First-principles data

r²SCAN+rVV10 predicts that the reaction Si-H + HCl → Si-Cl + H2 of one molecule with one Si-H bond in amorphous hydrogenated silicon carbonitride (a-SiCN:H) containing 39 at.% hydrogen (Si36N22C28H54 model) (at one 1.49 Å bond picked as typical, with the attacked Si bonded to 2 H and 2 C, and the leaving H to 1 Si, at the transition state) (remark: the glass is a bond-switching model) has an imaginary wavenumber ν̃‡ with the spectator glass atoms fixed of 314 cm^-1, a r(Si_attacked–H_leaving) of 1.79 Å, a separation between the Si under attack and the incoming molecule's Cl of 2.75 Å, a distance between the attacking molecule's chlorine and the transferring hydrogen of 1.92 Å and a leaving-H to transferred-H distance of 0.83 Å. r²SCAN+rVV10 gives the reaction Si-N + HF → Si-F + H-N of one molecule with one Si-N bond in amorphous Si28B24N54C8H10 cell representing SiBCN with 8 at.% H (at the transition state for one representative 1.78 Å Si–N bond, attacked Si coordinated by 4 N, leaving N by 3 Si at 111° and 122° to that bond) (remark: the glass is a bond-switching model) an imaginary wavenumber ν̃‡ with the spectator glass atoms fixed of 639 cm^-1, a r(Si_attacked–N_leaving) of 1.89 Å, a separation between the Si under attack and the incoming molecule's F of 2.29 Å, a distance between the attacking molecule's fluorine and the transferring hydrogen of 1.12 Å and a distance between the leaving N and the transferred H of 1.39 Å.